First-principles data

PtPbCSn in P3m1, no. 156, 12 GPa / PBEsol / density of states within about 0.2 eV of the Fermi energy: 0.387 states/eV per atom
Ti2P4S in P-6m2, no. 187 / PBE / density of states within about 0.2 eV of the Fermi energy: 0.658 states/eV per atom
NbReS4 in P-6m2, no. 187 / LDA / density of states within about 0.2 eV of the Fermi energy: 0.749 states/eV per atom
Ag3Sb in Pmm2 / WC / density of states within about 0.2 eV of the Fermi energy: 0.294 states/eV per atom / mean Fermi velocity ⟨v_F⟩: 8.840 10⁵ m/s
Mn3Co3Ge2 in Amm2 / PW91 / density of states within about 0.2 eV of the Fermi energy: 1.112 states/eV per atom / spin polarisation in the vicinity of the Fermi level: -13.16 % / max. atomic spin moment m_s: 1.910 Bohr magnetons
MnHg in P4/mmm, no. 123, constrained to the PdHg lattice / PBEsol / density of states within about 0.2 eV of the Fermi energy: 0.911 states/eV per atom / mean Fermi velocity ⟨v_F⟩: 4.106 10⁵ m/s / spin polarisation in the vicinity of the Fermi level: -60.41 % / modulus of rigidity (Hill average): 32.35 GPa / VRH-averaged elastic modulus E: 86.65 GPa / elastic constant C11: 118.8 GPa
Fe3CoPtNi in P4mm, no. 99, (001) in-plane biaxial strain of -0.5% / revPBE / density of states within about 0.2 eV of the Fermi energy: 0.888 states/eV per atom / spin polarisation in the vicinity of the Fermi level: -64.33 % / max. atomic spin moment m_s: 2.788 Bohr magnetons
face-centered cubic Al / PBEsol / density of states within about 0.2 eV of the Fermi energy: 0.391 states/eV per atom / mean Fermi velocity ⟨v_F⟩: 14.95 10⁵ m/s / modulus of rigidity (Hill average): 34.64 GPa / VRH-averaged elastic modulus E: 91.23 GPa / elastic constant C11: 122.0 GPa / elastic constant C12: 63.52 GPa; vs observed: shear modulus = 26 GPa (typical value), Young's modulus = 72 GPa (pure, soft), C11 = 108.2 GPa (fcc), C12 = 60.7 GPa (fcc, single crystal)